Simulation summary

crystal & symmetry & case & functional & remark & result \\
\hline
Cu$_2$SiCl$_6$ & #146 & - & rVV10 & - & minimum optical phonon frequency ω$_{min}$ at the Γ point (imaginary modes negative) 69.28 cm-1 \\
RbCuS & #63 & - & r2SCAN+D4 & - & atomic volume 32.8 A^3/atom \\
La2RuP & Amm2 & - & DFT-LDA & - & atomic volume 22.3 A^3/atom \\
Sr$_2$AlO$_4$ & #139 & - & HSE & doubtful: the average over energy may be far from the value at the Fermi level itself, and can even change the other way & electronic density of states near the Fermi level (within about 0.2 eV) 0.665 states/eV per atom \\
LaSF & #194 & - & PET-MAD-S 1.6 (machine-learned potential) & - & E$_{form}$ -3.46 eV per atom \\
MgYPdRh & F-43m & - & MS2 & - & electronic density of states near the Fermi level (within about 0.2 eV) 0.480 states/eV per atom; average v$_F$ 4.427 10⁵ m/s \\
Sc$_3$Cu$_2$Zn & #123 & uniaxial strain ∥ [110]: +0.5% & GGA-PBEsol & - & computed E$_g$ 0.00 eV \\
MoPt$_2$ & #139 & - & rev-vdW-DF2 & - & computed E$_g$ 0.00 eV \\